Calculated properties

We ran DFT-r2SCAN on NiRh3Sc4 (P4/mmm, tetragonal) and found that its mean Bader charge on scandium atoms is 1.55 e, its mean Bader charge on nickel atoms is -1.42 e and its mean Bader charge on rhodium atoms is -1.60 e. When AsLa5Se4 (I4/mmm, tetragonal) is calculated with r2SCAN+rVV10, the mean Bader charge on lanthanum atoms is 1.57 e, the mean Bader charge on arsenic atoms is -1.78 e and the mean Bader charge on selenium atoms is -1.52 e. We ran DFT-r2SCAN on GaSiZr2 (Amm2, orthorhombic) and found that its mean Bader charge on zirconium atoms is 1.35 e, its mean Bader charge on gallium atoms is -1.19 e and its mean Bader charge on silicon atoms is -1.51 e. When In6LaZr (P4/mmm, tetragonal) is calculated with DFT-r2SCAN, the mean Bader charge on lanthanum atoms is 1.21 e, the mean Bader charge on zirconium atoms is 1.13 e and the mean Bader charge on indium atoms is -0.39 e. We ran DFT-r2SCAN on CaGa5Pd2 (Immm, orthorhombic) and found that its mean Bader charge on calcium atoms is 1.43 e, its mean Bader charge on palladium atoms is -1.02 e and its mean Bader charge on gallium atoms is 0.12 e. When Ta10W (C2/m, monoclinic) is calculated with DFT-r2SCAN, the mean Bader charge on tantalum atoms is 0.10 e and the mean Bader charge on tungsten atoms is -0.96 e. We ran DFT-r2SCAN on C14 NdRe2 and found that its mean Bader charge on neodymium atoms is 1.38 e and its mean Bader charge on rhenium atoms is -0.69 e. When Gd2GeAt2 (P-3m1) is calculated with r2SCAN+rVV10, the mean Bader charge on gadolinium atoms is 1.63 e, the mean Bader charge on germanium atoms is -1.97 e and the mean Bader charge on astatine atoms is -0.65 e.